With r2SCAN+rVV10, we obtain for a B atom (bonded to 3 C, and to O of the surface) of intact adsorbed BMe3 on am-HfO2 with a surface OH concentration of 6.7 per nm² (coverage 0.84 per nm²) (remark: one small patch, and a learned potential made the glass) a shortest bond length B-C of 1.61 Å, a longest bond length B-C of 1.62 Å, a bond length B-O (to the surface) of 1.65 Å and a height above the adsorbate-free surface's top heavy atom of 0.1 Å.